a shorted capacitor of tetragonal (P42/nmc) ZrO2 (100) between Ni(001) electrodes, 8 cation planes thick, clamped to the polar phase's lattice, pseudocubic indices, fourfold axis in the plane along the polar phase's long axis, fcc Ni strained to fit the film, abrupt single-domain model / r2SCAN+rVV10 (remark: not checked against measurements) / excess energy over the otherwise identical capacitor with a polar film 54 meV per formula unit / ΔE_interfaces+field relative to the polar capacitor 0.20 J/m²
a shorted capacitor of tetragonal (P42/nmc) ZrO2 (100) between Pt(110) electrodes, 8 cation planes thick, clamped to the polar phase's lattice, pseudocubic indices, fourfold axis in the plane along the polar phase's long axis, fcc Pt strained to fit the film, abrupt single-domain model / RPBE on r2SCAN+rVV10 geometries (remark: not checked against measurements; the electrode is strained by up to 5.3%; an electrode reconstructed; an electrode reconstructed in the reference capacitor) / excess energy over the otherwise identical capacitor with a polar film 22 meV per formula unit / ΔE_interfaces+field relative to the polar capacitor -0.19 J/m²
shorted capacitor with Ta-ended TaN(111) electrodes on both sides of monoclinic (P21/c) ZrO2 (001), 8 cation planes thick, clamped to the polar phase's lattice, twofold axis a along the polar phase's long axis, rock-salt TaN strained to fit the film, abrupt single-domain model / r2SCAN+rVV10 (remark: not checked against measurements; an electrode reconstructed in the reference capacitor) / excess energy over the otherwise identical capacitor with a polar film -22 meV per formula unit / ΔE_interfaces+field relative to the polar capacitor 0.08 J/m²